Within transition-state theory with Eckart tunneling on r2SCAN-D4//ωB97X-D3(BJ), the homogeneous gas reaction in which InH(CH3)2 and SiH4 swap ligands to yield InH2(CH3) and SiH3CH3 (remark: not checked against measurements) is found to have a log10 of the rate constant in cm³ molecule⁻¹ s⁻¹ (100 °C, high-pressure limit) of -29.7, a log10 of the rate constant in cm³ molecule⁻¹ s⁻¹ (200 °C, high-pressure limit) of -26.3, a log10 of the rate constant in cm³ molecule⁻¹ s⁻¹ (300 °C, high-pressure limit) of -24.0 and a log10 of the rate constant in cm³ molecule⁻¹ s⁻¹ (400 °C, high-pressure limit) of -22.4.
one Br atom on a free-standing trigonal-prismatic (1H) WSe2 monolayer with one missing Se in each face at the closest possible spacing (at the maximum of the minimum-energy path through the sheet) was studied in HSE06-D3(BJ) on r2SCAN+rVV10 geometries (remark: bonds of the sheet break open; new bonds form within the sheet; an electronic state is unsure), where its net spin moment equals 1 μB and its computed gap between the filled and empty levels at Γ (in a periodic sheet of 79 atoms) equals 0.60 eV.
the cleavage of the Ga–As bond by HCl in water for the Ga(OH)2(H2O)-AsH2 cluster model of GaAs (1 M pre-complexed etchant, +3 explicit H2O, new metal-ligand bond forms first) was studied in ωB97M-V/SMD//B3LYP-D4 (remark: this method missed its lab check; includes the metal's uptake of water; the metal may hold too few waters), where its electronic energy of the reactant complex relative to the separated reactants equals -102.3 kJ/mol, its electronic energy of the first transition state relative to the separated reactants (Ga-Cl forms) equals -80.2 kJ/mol, its electronic energy of the first intermediate relative to the separated reactants (with the bond whole and a new group other than water on the metal) equals -113.9 kJ/mol, its electronic energy of the second transition state relative to the separated reactants (H transfer) equals -29.7 kJ/mol, its electronic energy of the second intermediate relative to the separated reactants (with the bond whole and a new group other than water on the metal) equals -79.9 kJ/mol and its electronic energy of the third transition state relative to the separated reactants (Ga-As breaks) equals -78.5 kJ/mol.
Within r2SCAN with HSE06 band edges, a Li interstitial defect in Zn7MgSe8 (space group F-43m) (ordered phase of the alloy, optimal growth conditions for incorporation, Li chemical potential -1.29 eV relative to its elemental reference) (remark: a lower state may be missing; not checked against measurements) is found to have a formation energy with Fermi level at valence band top (charge +1) of -1.12 eV and a formation energy with Fermi level in mid gap of 0.12 eV.
Interstitial W in monoclinic HfO2 (space group P21/c) (net spin 0 μB at charge +2 and 1 μB at charge +1) was studied in HISS (remark: other motions may carry the capture; the host also self-traps holes; such barriers missed their lab check, and real ones can be far lower), where its Marcus capture barrier (hole capture at charge +1) equals 1.70 eV.
Within r2SCAN, a Re dopant on an Al site in Al2Pt (space group Fm-3m) (remark: not checked against measurements) is found to have a solution energy (against bulk Re and bulk Al) of 2.82 eV.
Within r2SCAN+rVV10, the ligand transfer F* + HCOOH → HCOO* + HF, which hands HCOO to a top Hf atom (originally bonded to 6 F) on HfF4(100) (in-plane supercell area: 1.52 nm2) (remark: the product has a lower form) is found to have a zero-point correction to the reaction energy (from the separated reactants to the separated products) of -0.04 eV.
O_i near the SiO2/Si0.75Ge0.25(001) interface, Si0.75Ge0.25 coherently strained to Si (8.5 Å into the Si0.75Ge0.25 from interface 1, bonded to 2 Si at charge 0, Fermi level at the VBM of Si0.75Ge0.25, against O2 molecules) was studied in HSE06 (remark: one site in one model; not converged with the cell's size; not checked against measurements), where its formation energy (charge 0) equals -2.79 eV.
Within HSE06, a Mn dopant on a Ga site paired with a Si dopant on a Ga site in wurtzite GaN (charge +1, spin 2, about Cs symmetry, nucleus: Ga with 4 N at 1.94 to 1.98 Å, 3.19 Å from the atom with the most spin) (remark: the isotropic part lacks core polarization) is found to have an isotropic ⁶⁹Ga hyperfine coupling a of 12.7 MHz and an axial ⁶⁹Ga hyperfine coupling b (A∥ = a + 2b) of 0.67 MHz.
Within RPBE//r2SCAN+rVV10, the ligand transfer F* + Al(CH3)3 → CH3* + AlF(CH3)2, which hands CH3 to a top Al atom (originally bonded to 3 O and 3 F; already with 2 CH3 in place of as many F) on (0001) surface of fluorinated α-Al2O3, 15.3 F atoms/nm² (in-plane supercell area: 1.37 nm2) (remark: not checked against measurements; a surface atom is also pulled from its site; other bonds change too) is found to have a reaction energy (from the separated reactants to the separated products) of 0.00 eV, a reaction energy (from the separated reactants to the adsorbed products, before desorption) of 0.37 eV and a desorption energy of the gaseous product of -0.37 eV.
Within r2SCAN+rVV10, a shorted capacitor of tetragonal (P4mm) KNbO3 (001) between Rh(001) electrodes (16 cation planes thick, ending in NbO2 below and KO above, fcc Rh strained to fit the film, abrupt single-domain model, polarized toward the top interface, reached by spontaneous reversal from the opposite polarity) (remark: not checked against measurements) is found to have an out-of-plane strain in the film's middle (relative to the bulk at the same in-plane lattice) of -0.2 % and a mean out-of-plane polar cation-anion offset in the bulk of 0.14 Å.
Within rev-vdW-DF2, HCOOH* → COOH* + H* on Mo(321) precovered with 5.4 I/nm² (periodic surface cell of 1.11 square nanometres) (remark: this method missed its lab check on clean surfaces' barriers; the layer rearranges into a higher form than its reference, and a lower one may exist; no saddle, as the path falls straight to the products) is found to have an energy of the proposed path's top above the adsorbed reactant of 0.23 eV and an energy of the proposed path's top above the separately adsorbed products of 0.83 eV.
Within LAK with a full core hole on r2SCAN geometries, an O atom (neighbours Ga at 1.88 Å (which has 5 O), Zn at 1.95 Å (4 O), In at 2.11 Å (6 O); 2.21 Å from the defect) at an O vacancy (charge +2; the missing O was bonded to 1 In and 2 Ga; nearest metals Ga at 2.1 Å, Ga at 2.2 Å, In at 2.8 Å, In at 3.4 Å and In at 3.5 Å) in amorphous In-Ga-Zn oxide (In:Ga:Zn = 3:1:1) (1 eV broadening, energy scale calibrated to ZnO's measured peak) (remark: such values missed their lab check; a learned potential made the glass) is found to have an onset of the O K-edge absorption (where the cross-section reaches 0.25 Mb) of 531.92 eV, a centroid of the O K-edge absorption (over 528 to 548 eV) of 538.42 eV, a peak energy of the O K-edge absorption (1st of 2 peaks) of 533.4 eV and a peak energy of the O K-edge absorption (2nd of 2 peaks) of 539.5 eV.
Within HSE06, an Al dopant on a Si site in zircon-type ZrSiO4 (spin magnetic moments of 1 and 0 μB in charge states 0 and -1, respectively) (remark: the same atoms are lower as another defect) is found to have a mass-weighted displacement ΔQ between the charge states (0/-1) of 2.38 amu^½ Å and a largest displacement of an atom between the charge states (0/-1) of 0.18 Å.
Within optB88-vdW//rev-vdW-DF2, CH3 adsorbed on Si-terminated IrSi(011) (axes b < a < c) precovered with 7.6 Si per nm² (periodic surface cell of 1.57 square nanometres) (remark: the same calculation in rev-vdW-DF2 missed its lab check on clean surfaces) is found to have an adsorption energy (negative if bound) of -2.75 eV and a change in adsorption energy from the clean surface (positive if weaker) of -0.10 eV.
the ligand-exchange reaction SiH(CH3)3(g) + SiH3N(CH3)2(g) → SiH(CH3)2(N(CH3)2)(g) + SiH3CH3(g) was studied in transition-state theory with Eckart tunneling on ωB97M-V//ωB97X-D3(BJ) (remark: not checked against measurements), where its log10 of the rate constant in cm³ molecule⁻¹ s⁻¹ (100 °C, high-pressure limit) equals -42.8, its log10 of the rate constant in cm³ molecule⁻¹ s⁻¹ (200 °C, high-pressure limit) equals -37.2, its log10 of the rate constant in cm³ molecule⁻¹ s⁻¹ (300 °C, high-pressure limit) equals -33.6 and its log10 of the rate constant in cm³ molecule⁻¹ s⁻¹ (400 °C, high-pressure limit) equals -31.0.
Within rev-vdW-DF2, the Mg_Si defect 3.8 Å beneath the Co/Si-terminated (110) surface of CoSi2 (remark: this method missed its lab check on pure metals) is found to have a substitution energy (Mg taken from solid Mg, Si returned to solid Si) of 1.13 eV.
Within RPBE//r2SCAN+rVV10, the etch step (*Si)2SiF2 + F2(g) → (*Si)SiF3 + *SiF (F2 breaking the Si-Si back bond; once the site has reacted with 1 F2) on Si0.5Ge0.5(100)-(2×1), with one F on each dimer atom (at the Si that starts bonded to F at 1.59, F at 1.59, Si at 2.33 and Si at 2.34 Å, whose 2.34 Å bond breaks, 1.22 nm² cell) (remark: not checked against measurements; one random arrangement of the alloy) is found to have an adsorption energy before reaction (negative if bound) of 0.21 eV, a reaction energy (from the separated reactants to the product) of -6.48 eV and a reaction energy (from the separated reactants to the product, at the best site found) of -6.72 eV.
Within PBE0-D3(BJ)//ωB97X-D3(BJ), the gas-phase dissociative electron attachment e⁻ + MnCp(C2H4)(CO)2 → MnCp(CO)2⁻ + C2H4 (remark: not checked against measurements; the double hybrid and the other functionals disagree) is found to have a thermochemical threshold energy at 0 K of -0.15 eV.
Within collision theory for hard spheres 5 Å across, the gas-phase oxidative addition Ir(EtCp)(CO) + SiH4 → IrH(EtCp)(SiH3)(CO) (remark: not checked against measurements; no saddle was found, and the real rate may be far lower; needs a change of spin, so may be far slower; another path, which needs no crossing of spins, may set the rate; may be far slower at low pressure) is found to have a log10 of an upper bound on the rate constant in cm³ molecule⁻¹ s⁻¹ (100 °C, singlet path, high-pressure limit) of -9.4, a log10 of an upper bound on the rate constant in cm³ molecule⁻¹ s⁻¹ (200 °C, singlet path, high-pressure limit) of -9.3, a log10 of an upper bound on the rate constant in cm³ molecule⁻¹ s⁻¹ (300 °C, singlet path, high-pressure limit) of -9.3 and a log10 of an upper bound on the rate constant in cm³ molecule⁻¹ s⁻¹ (400 °C, singlet path, high-pressure limit) of -9.3.
The etch step (*Si)(*SiH)2SiCl + HF(g) → (*Si)(*SiH)SiClF + *SiH2 (HF breaking the Si-Si chain bond) on Si(110), with one H on each top Si atom (1.25 nm² cell) was studied in r2SCAN+rVV10 (remark: not checked against measurements), where its adsorption energy before reaction (negative if bound) equals -0.24 eV and its reaction energy (from the separated reactants to the product) equals 0.19 eV.
Within r2SCAN, a B interstitial defect paired with a vanadium-site vacancy in VSi2 (space group P6222) (in a hole beside the vacant site) (remark: not checked against measurements) is found to have a formation energy relative to that of off-center B on V's site of -0.96 eV, a formation energy relative to that of B's most stable site (extreme V-rich limit, where a native defect costs no energy) of 3.83 eV, a formation energy relative to that of B's most stable site (extreme Si-rich limit, where a native defect costs no energy) of 0.00 eV and a formation energy relative to that of B's most stable site (chemical potentials midway between their two extremes) of 1.30 eV.
the NH3-assisted Si(NH2)F2-NHSiH3 + H2O reaction (aqueous Si–N cleavage, silicon nitride cluster model) (3 additional explicit H₂O, etchant at 1 mol L⁻¹, alternative pathway (associative) rather than the lowest found) was studied in r2SCAN-D4/SMD//B3LYP-D4 (remark: this method missed its lab check; ωB97M-V's Si-N barriers are far below those from measured etch rates), where its Gibbs energy barrier at 25 °C (largest rise from the reactants or any minimum reached first) equals 42.7 kJ/mol.
Within PBEsol ΔSCF on r2SCAN+rVV10 geometries, an O atom (in C5H7CuO2; bonded to C and Cu; one of 2 alike) of the adsorbed product of the step Cu(acac)2 → Cu(acac)* + acac* on pristine rhodium (111) substrate (coverage 1.01 × 10¹⁴ cm⁻²) (remark: its lab check passed, but had no case like this; the product may have lower forms) is found to have a core-level O 1s binding energy (from the Fermi level, calibrated to one measured line) of 530.95 eV.
the reaction SiHCl3* → SiCl3* + H* on Si-terminated TaSi2(10-12) precovered with 7.9 Cl per nm² (1.53 nm² cell) was studied in harmonic transition-state theory on rev-vdW-DF2 (remark: this method missed its lab check on clean surfaces' barriers; the surface itself rearranges; the layer rearranges into a lower form than its reference; counts from the reactant's rearranged layer; the top may be too high, as its layer is in a higher form than the reactant's; may include a further rebuilding of the surface; may be too fast, as any rise to the separated fragments isn't counted), where its log10 of the forward rate constant in s⁻¹ (200 °C) equals -3.1, its log10 of the forward rate constant in s⁻¹ (300 °C) equals -0.4 and its log10 of the forward rate constant in s⁻¹ (400 °C) equals 1.4.
The reaction NH3(g) → N(surface) + 3/2 H2(g) on initially clean Ir(100) after adsorption of 6.8 N atoms per nm² (in-plane supercell area: 1.18 nm2) was studied in RPBE//r2SCAN+rVV10 (remark: r2SCAN+rVV10 missed its lab check), where its mean reaction energy (from zero up to this coverage) equals 1.00 eV.
the aqueous cleavage of the Ge-Ge bond of GeH-Ge at a corner of a ten-atom cage cut from germanium and capped with H, as on a (111) face (a cluster model of germanium) by F⁻ (microsolvated by 3 additional H2O, c(etchant) = 1 mol/L, direct path without an adduct) was studied in ωB97M-V/SMD//B3LYP-D4 (remark: this method missed its lab check; the change with temperature is unreliable; ωB97M-V's barriers for Ge and SiGe are far above those from measured etch rates), where its Gibbs energy barrier at 80 °C (largest rise from the reactants or any minimum reached first) equals 170.8 kJ/mol and its log10 of the Eyring rate per bond in s⁻¹ (80 °C, 1 mol/L of etchant) equals -12.4.
Within r2SCAN, an O atom (bonded to 1 Ga and 2 Zn; 2.80 Å from the defect) at interstitial H (charge +1; as a hydroxyl; nearest metals Zn at 2.4 Å, Zn at 2.4 Å, Zn at 2.4 Å, Ga at 2.6 Å and Zn at 2.8 Å) in gallium zinc oxide (amorphous, 1 Ga per 2 Zn) (remark: such values missed their lab check; a learned potential made the glass; includes a lasting rearrangement of the glass) is found to have a quadrupole coupling C_Q of ¹⁷O of 5.02 MHz and a field-gradient asymmetry η of 0.65.
Cl on C's site next to interstitial H in 4H-SiC (space group P63mc) (on the quasi-cubic site of C, net spin 0 μB at charge +2 and 1 μB at charge +1) was studied in HISS (remark: other motions may carry the capture; the carrier moves to other atoms on the way, and a lower barrier may exist; such barriers missed their lab check, and real ones can be far lower), where its Marcus capture barrier (electron capture at charge +2) equals 0.06 eV.
Within r2SCAN+rVV10 with HSE06 band edges, a Ni dopant on a Ga site in AlGaSb2 (space group P-4m2) (ordered alloy) (remark: such peaks were too low in GaN; this method missed its lab check on levels) is found to have an emission peak if radiative (electron capture at charge 0) of 0.55 eV.
The nearest metal to an H on metal at interstitial H (charge -1) in a-InGaZnO (In:Ga:Zn = 1:2:1) was studied in r2SCAN (remark: such values missed their lab check, which had only other elements; a learned potential made the glass; some sites include a lasting rearrangement of the glass; most sites probably have a lower form), where its size of the quadrupole coupling C_Q of ¹¹⁵In (mean over 4 sites where that is In) equals 385 MHz, its size of the quadrupole coupling C_Q of ¹¹⁵In (lowest of 4 sites where that is In) equals 323 MHz, its size of the quadrupole coupling C_Q of ¹¹⁵In (highest of 4 sites where that is In) equals 480 MHz and its scatter (1σ) of the size of the quadrupole coupling C_Q of ¹¹⁵In (over 4 sites where that is In) equals 76 MHz.
The band of the Ge-H stretch of GeH bonded to three Ge (one mode per cell) at the reacting site before the step S-H* + MoO2Cl2 → S-MoO2Cl* + HCl on dimerized Ge(100)-(2×1) slab with one Ge–SH and one Ge–H bond per dimer (all Ge–SH on the same side of the row) (slab model with a cell area of 1.3 nm²) was studied in rev-vdW-DF2 (remark: not checked against measurements), where its infrared intensity (per cell, field normal to the surface) equals 12 km/mol.